First-principles data

r²SCAN predicts that tetragonal Ca-Cu-Al compound CaCu₂Al₂ (I4/mmm) has an E_form of -0.29 eV per atom. LDA predicts that orthorhombic lutetium germanide LuGe₃ (Cmcm) has a mean atomic volume of 18.4 Å^3/atom. r²SCAN predicts that hexagonal barium mercury silicide BaHgSi (P6₃/mmc) has a spin polarization of the current (negative for minority spin) of 0.0 %. r²SCAN predicts that RbTe (Pbam) has a mean atomic volume of 40.3 Å^3/atom. HSE06+D3 gives rhombohedral thallium antimony telluride (R3̄m) a theoretical minimum direct band gap of 0.19 eV, a D_calc of 7.65 g cm⁻³ and a ΔE vs. competing phases of -18 meV/atom. Experimentally, TlSbTe2 (R-3m) has a density of 7.34 g/cm³ (X-ray density). r²SCAN gives TlLaF4 (P4/mmm) a high-frequency dielectric constant of 2.78, a minimum optical vibrational frequency of 55 cm⁻¹ and a phonon ω_max of 382 cm⁻¹. r²SCAN gives trigonal cesium hexafluorozirconate (P3̄m1) a D_calc of 4.43 g cm⁻³, a ΔE vs. competing phases of -36 meV/atom and a cohesive energy of the solid of 5.06 eV per atom. rev-vdW-DF2 gives ZrSiTe (P-3m1) a net magnetization of 0.00 μB/atom. r2SCAN, averaged at 300 K gives orthorhombic Cd₄AsSe₂Cl (Pmn2₁) an avg. m_h* of 1.52 m_0. r²SCAN predicts that rhombohedral cesium sodium silver phosphide CsNa₂Ag₃P₂ (R3̄m) has a theoretical bandgap energy of 0.89 eV. r²SCAN gives cubic lanthanum oxyfluoride (P4̄3m) a highest zone-centre vibrational wavenumber excluding the longitudinal-optical (LO) shift of 521 cm⁻¹, a Raman shift of the strongest line from 120 to 400 cm⁻¹ of 383 cm⁻¹, a Raman scattering efficiency of the strongest peak in the 120–400 cm⁻¹ range of 175.7 10⁻⁹ per cm and steradian, a differential Raman cross-section per unit volume summed over all non-LO lines between 120 and 400 cm⁻¹ of 337.7 10⁻⁹ per cm and steradian and an integrated intensity of the strongest Raman peak between 120 and 400 cm⁻¹ relative to the whole spectrum of 50 %. r²SCAN gives tetragonal CsBrF (I4/mmm) a D_calc of 4.16 g cm⁻³, a ΔE vs. competing phases of -18 meV/atom and a cohesive energy of the solid of 2.93 eV per atom. r2SCAN+rVV10 gives monoclinic mercurous tungstate (C2/c) an electron effective mass m* of 0.60 m_0. r²SCAN predicts that LiCrHf2N4 (I-4m2) has a maximum on-site magnetic moment of 2.42 μ_B, a spontaneous magnetization of 0.00 T and a lowest energy among non-FM spin configurations, referenced to FM of -106 meV per magnetic atom. r²SCAN gives orthorhombic radium tungsten oxide Ra₂WO₅ (Pna2₁) a D_calc of 9.08 g cm⁻³, a ΔE vs. competing phases of -28 meV/atom and a cohesive energy of the solid of 6.00 eV per atom. r2SCAN+rVV10 predicts that orthorhombic sodium fluoride (Cmcm) has a D_calc of 2.51 g cm⁻³, a ΔE vs. competing phases of 41 meV/atom and a cohesive energy of the solid of 3.95 eV per atom. Experiment gives NaF (Fm-3m) a cohesive energy of 3.942 eV per atom (experimental atomization energy per formula unit). Experiment gives NaF (phase not stated) a density of 2790 kg/m³ (single crystal, cubic m3m). r²SCAN predicts that antiperovskite PbSc₃B has an E_form of -0.63 eV per atom. r2SCAN+rVV10 predicts that BaTh2Se4S2 (Immm) has a net magnetization of 0.00 μB/atom. r²SCAN predicts that orthorhombic lithium lutetium oxide LiLuO₂ (Pnma) has a theoretical bandgap energy of 4.96 eV. r²SCAN predicts that Ti5Re2Zn (P4/mmm) has a maximum on-site magnetic moment of 0.98 μ_B, a spontaneous magnetization of 0.00 T, an abs((N_↑ − N_↓)/(N_↑ + N_↓)) at E_F of 0.0 % and a lowest energy among non-FM spin configurations, referenced to FM of -22 meV per magnetic atom. r²SCAN predicts that trigonal Re₂MoB₄C (P3m1) has a mean atomic volume of 9.4 Å^3/atom. r²SCAN gives orthorhombic Ce-Ru-Ga compound CeRuGa₂ (Cmcm) a net magnetization of 0.00 μB/atom. r2SCAN+rVV10 gives tetragonal Ba-Hg compound Ba₂Hg (I4/mmm) a solar absorptance of a flat surface of 42 %, a localised surface plasmon Q factor (−ε_1/ε_2) for 555 nm light of 0.58, an optical reflectivity at a wavelength of 555 nm of 54 %, a visible light transmittance of a film 10 nm thick of 46 %, a polarization contrast in reflectance at 555 nm of 13 points and a principal plasma energy ratio ħω_p,mid/ħω_p,max of 1. HSE06 gives Pb4Al2O7 (P-3m1) a theoretical bandgap energy of 3.26 eV.